{"compound": "NbAu2", "space_group": "P6/mmm", "system": "at 12 GPa", "method": "HSE", "theoretical energy band gap [eV]": 0.00}
{"compound": "cubic Sc₆Ca₄O₁₃", "space_group": "#217", "method": "HSE", "crystallographic density Dx [g/cm^3]": 2.567, "average nearest-neighbour interatomic distance [Å]": 2.040, "lattice parameter a [Å]": 9.381, "average of the 4 shortest interatomic distances from the Sc site [Å]": 1.972}
{"compound": "tetragonal IrRuSc₂", "space_group": "#123", "method": "GGA-PBEsol", "remark": "without LO-TO splitting", "highest optical phonon frequency at Γ [cm⁻¹]": 332}
{"compound": "triclinic Ca₂As₂O₇", "space_group": "#2", "method": "r²SCAN", "crystallographic density Dx [g/cm^3]": 3.972, "average nearest-neighbour interatomic distance [Å]": 1.800, "lattice parameter a [Å]": 6.635, "b lattice parameter [Å]": 6.972, "lattice parameter c [Å]": 6.998, "average distance from the As site to its first coordination shell [Å]": 1.753}